Simulation summary

Formula & Case & Theory & Remark & Result \\
\hline
short-circuited V(110)/Hf$_{0.5}$Zr$_{0.5}$O$_{2}$(001)/V(110) capacitor with a polar Pca2_1 film & 8 cation planes thick, ordered alloy, bcc V strained to fit the film, abrupt single-domain model, polarization counted from cubic fluorite, polarized from bottom to top, with one O moved from the film's outermost layer into the electrode at the bottom interface, one per 79 Å², neutral cell, planes counted from the interface that the polarization points away from & r2SCAN+rVV10 & not checked against measurements & electronic density of states D(E$_{F}$) in cation layer 1 0.17 per eV per cation; electronic density of states D(E$_{F}$) in cation layer 2 0.011 per eV per cation; electronic density of states D(E$_{F}$) in cation layer 3 0.0010 per eV per cation; electronic density of states D(E$_{F}$) in cation layer 4 0.00016 per eV per cation; electronic density of states D(E$_{F}$) in cation layer 5 0.00047 per eV per cation; electronic density of states D(E$_{F}$) in cation layer 6 0.0045 per eV per cation \\
shorted Ni(001)/t-ZrO$_{2}$(100) (P42/nmc)/Ni(001) capacitor & 8 cation planes thick, clamped to the polar phase's lattice, pseudocubic indices, fourfold axis in the plane along the polar phase's long axis, fcc Ni strained to fit the film, abrupt single-domain model, planes counted from an interface, mean of both sides & r2SCAN+rVV10 & not checked against measurements & electronic density of states D(E$_{F}$) in cation layer 1 0.064 per eV per cation; electronic density of states D(E$_{F}$) in cation layer 2 0.0054 per eV per cation; electronic density of states D(E$_{F}$) in cation layer 3 0.000575 per eV per cation; electronic density of states D(E$_{F}$) in cation layer 4 8.65e-05 per eV per cation \\
short-circuited Ru(0001)/Hf$_{0.5}$Zr$_{0.5}$O$_{2}$(111)/Ru(0001) capacitor with a polar Pca2_1 film & 6 cation planes thick, ordered alloy, hcp Ru strained to fit the film, abrupt single-domain model, polarization counted from cubic fluorite, with Zn in place of all the outermost cations and 1 O removed for each outermost cation at its top interface, polarized toward the top interface, planes counted from the interface that the polarization points away from & r2SCAN+rVV10 & not checked against measurements & electronic density of states D(E$_{F}$) in cation layer 1 0.085 per eV per cation; electronic density of states D(E$_{F}$) in cation layer 2 0.0048 per eV per cation; electronic density of states D(E$_{F}$) in cation layer 3 0.00023 per eV per cation; electronic density of states D(E$_{F}$) in cation layer 4 0.00057 per eV per cation; electronic density of states D(E$_{F}$) in cation layer 5 0.010 per eV per cation; electronic density of states D(E$_{F}$) in cation layer 6 0.088 per eV per cation \\
MoN(0001)/w-Zn$_{0.67}$Mg$_{0.33}$O(0001)/MoN(0001) junction in short circuit with N termination of both electrodes & 8 cation layers, chemically ordered alloy with zigzag chains of the minority cation, NiAs-structured MoN strained to fit the film, sharp single-domain model, layers numbered in the direction of the polarization & r2SCAN+rVV10 & not checked against measurements; an electrode reconstructed & electronic density of states D(E$_{F}$) in cation layer 1 0.24 per eV per cation; electronic density of states D(E$_{F}$) in cation layer 2 0.38 per eV per cation; electronic density of states D(E$_{F}$) in cation layer 3 0.094 per eV per cation; electronic density of states D(E$_{F}$) in cation layer 4 0.027 per eV per cation; electronic density of states D(E$_{F}$) in cation layer 5 0.0091 per eV per cation; electronic density of states D(E$_{F}$) in cation layer 6 0.0072 per eV per cation \\
a shorted capacitor of tetragonal (P4mm) PbTiO3 (001) between Cu(001) electrodes & 16 cation planes thick, ending in TiO2 below and PbO above, fcc Cu strained to fit the film, abrupt single-domain model, polarized toward the top interface, planes counted from the interface that the polarization points away from & r2SCAN+rVV10 & not checked against measurements; the electrode is strained by up to 8.7% & electronic density of states D(E$_{F}$) in cation layer 1 0.043 per eV per cation; electronic density of states D(E$_{F}$) in cation layer 2 0.0027 per eV per cation; electronic density of states D(E$_{F}$) in cation layer 3 0.0021 per eV per cation; electronic density of states D(E$_{F}$) in cation layer 4 7.6e-05 per eV per cation; electronic density of states D(E$_{F}$) in cation layer 5 0.00010 per eV per cation; electronic density of states D(E$_{F}$) in cation layer 6 2.6e-06 per eV per cation \\
polar Pca2_1 Hf$_{0.5}$Zr$_{0.5}$O$_{2}$(001) slab between the Ta faces of two TaN(111) electrodes shorted together & 8 cation planes thick, ordered alloy, rock-salt TaN strained to fit the film, abrupt single-domain model, polarization counted from cubic fluorite, with 1 O removed for each outermost cation at its top interface, polarized away from the top interface, planes counted from the interface that the polarization points away from & r2SCAN+rVV10 & not checked against measurements & electronic density of states D(E$_{F}$) in cation layer 1 0.25 per eV per cation; electronic density of states D(E$_{F}$) in cation layer 2 0.011 per eV per cation; electronic density of states D(E$_{F}$) in cation layer 3 0.00083 per eV per cation; electronic density of states D(E$_{F}$) in cation layer 4 6.2e-05 per eV per cation; electronic density of states D(E$_{F}$) in cation layer 5 5.1e-05 per eV per cation; electronic density of states D(E$_{F}$) in cation layer 6 0.00069 per eV per cation \\
polar Pca2_1 Hf$_{0.5}$Zr$_{0.5}$O$_{2}$(001) slab between the Ti faces of two TiN(111) electrodes shorted together & 8 cation planes thick, ordered alloy, rock-salt TiN strained to fit the film, abrupt single-domain model, polarization counted from cubic fluorite, with La in place of all the outermost cations and 1/2 O removed for each outermost cation at its top interface, polarized away from the top interface, planes counted from the interface that the polarization points away from & r2SCAN+rVV10 & not checked against measurements; the film became distorted at an interface & electronic density of states D(E$_{F}$) in cation layer 1 0.087 per eV per cation; electronic density of states D(E$_{F}$) in cation layer 2 0.0037 per eV per cation; electronic density of states D(E$_{F}$) in cation layer 3 0.00032 per eV per cation; electronic density of states D(E$_{F}$) in cation layer 4 6.1e-05 per eV per cation; electronic density of states D(E$_{F}$) in cation layer 5 0.00047 per eV per cation; electronic density of states D(E$_{F}$) in cation layer 6 0.0077 per eV per cation \\
short-circuited capacitor of tetragonal P4mm PbTiO$_{3}$ (001) between a SrO-terminated SrRuO$_{3}$(001) bottom electrode and a SrO-terminated SrMoO$_{3}$(001) top electrode & 17 cation planes thick, ending in TiO2, cubic perovskite SrRuO3 and cubic perovskite SrMoO3 strained to fit the film, abrupt single-domain model, polarized away from the top interface, reached by spontaneous reversal from the opposite polarity, planes counted from the interface that the polarization points away from & r2SCAN+rVV10 & not checked against measurements & electronic density of states D(E$_{F}$) in cation layer 1 0.010 per eV per cation; electronic density of states D(E$_{F}$) in cation layer 2 0.00057 per eV per cation; electronic density of states D(E$_{F}$) in cation layer 3 0.00022 per eV per cation; electronic density of states D(E$_{F}$) in cation layer 4 2e-05 per eV per cation; electronic density of states D(E$_{F}$) in cation layer 5 9.2e-06 per eV per cation; electronic density of states D(E$_{F}$) in cation layer 6 2.2e-06 per eV per cation \\
short-circuited Ru(0001)/HfO$_{2}$(111)/Ru(0001) capacitor with a polar Pca2_1 film & 10 cation planes thick, hcp Ru strained to fit the film, abrupt single-domain model, polarization counted from cubic fluorite, planes counted from the interface that the polarization points away from & r2SCAN+rVV10 & not checked against measurements & electronic density of states D(E$_{F}$) in cation layer 1 0.11 per eV per cation; electronic density of states D(E$_{F}$) in cation layer 2 0.0054 per eV per cation; electronic density of states D(E$_{F}$) in cation layer 3 0.00026 per eV per cation; electronic density of states D(E$_{F}$) in cation layer 4 1.9e-05 per eV per cation; electronic density of states D(E$_{F}$) in cation layer 5 8.7e-07 per eV per cation; electronic density of states D(E$_{F}$) in cation layer 6 7.7e-07 per eV per cation \\
polar Pca2_1 ZrO$_{2}$(001) slab between the Ti faces of two TiN(111) electrodes shorted together & 8 cation planes thick, rock-salt TiN strained to fit the film, abrupt single-domain model, polarization counted from cubic fluorite, with 1/2 N added for each outermost cation at its top interface, polarized away from the top interface, planes counted from the interface that the polarization points away from & r2SCAN+rVV10 & not checked against measurements & electronic density of states D(E$_{F}$) in cation layer 1 0.066 per eV per cation; electronic density of states D(E$_{F}$) in cation layer 2 0.0059 per eV per cation; electronic density of states D(E$_{F}$) in cation layer 3 0.00072 per eV per cation; electronic density of states D(E$_{F}$) in cation layer 4 0.00073 per eV per cation; electronic density of states D(E$_{F}$) in cation layer 5 0.0037 per eV per cation; electronic density of states D(E$_{F}$) in cation layer 6 0.042 per eV per cation \\